Computed values

| Formula | Symmetry | System | Functional | Remark | Calculated VBM–CBM gap [eV] |
|---|---|---|---|---|---|
| PtZrHfS₆ | P3m1, #156 | - | M08-SO | - | 3.52 |
| GaAlNP | R3m | at 4 GPa | HSE06 | - | 0.00 |
| Al2WO6 | P-31m | - | HSE06 | - | 3.80 |
| ZrCu₂SeS₂ | Cm, #8 | - | PBEsol | - | 0.31 |
| NbSn₂ScO₆ | Amm2, #38 | - | PBEsol | - | 2.21 |
| CN | Pnnm, #58 | (010) plane strained biaxially by +2.4%, remaining dimensions unchanged | WC | doubtful: the cell may not be fully relaxed | 3.67 |
| AuBa₂P | Fm-3m, #225 | - | HSE06 | - | 1.00 |
| Ni₄PdCo | P3m1, #156 | +2.4% strain along [11-20], no Poisson relaxation | HISS | doubtful: the cell isn't fully relaxed | 0.00 |
| SnNaKF₆ | P312, #149 | - | PBEsol | - | 5.55 |
| Sn₂Pb₃MgSe₆ | P3m1, #156 | - | HISS | - | 0.40 |
| Cd2Sn2SeTe3 | R3m | - | HSE06 | - | 0.00 |
| SnGaFe | F-43m, #216 | - | r2SCAN | not the ground state; doubtful | 0.00 |
| L11-ordered CuAu | - | - | r2SCAN+SOC | - | 0.00 |
| InSH | P-6m2, #187 | fixed LaSH cell | PBEsol | - | 0.00 |
| B₁₂AsP | R3m, #160 | - | HSE06 | - | 3.30 |
| ordered Mg₀.₅Hg₀.₅S | C2/m, #12 | - | GW (G0W0@PBEsol) | - | 2.76 |